Computed values

the reaction acac* + CH3OH* → Hacac* + CH3O* on Ru(10-15), Hacac: acetylacetone (enol), acac: acetylacetonate
functional: optB88-vdW//rev-vdW-DF2
remark: the same calculation in rev-vdW-DF2 missed its lab check; a lower minimum lies just before the saddle
activation barrier from the separately adsorbed reactants: 0.28 eV

O*-assisted transformation of Ir(acac)3* into Ir(CH3C(O)CC(CH3)O)(acac)2* and OH* on Ir(111), acac: acetylacetonate
functional: optB88-vdW//rev-vdW-DF2
remark: the same calculation in rev-vdW-DF2 missed its lab check; the barrier may be far too high, as the path may not begin at the reactant's lowest pose
activation barrier from the separately adsorbed reactants: 1.37 eV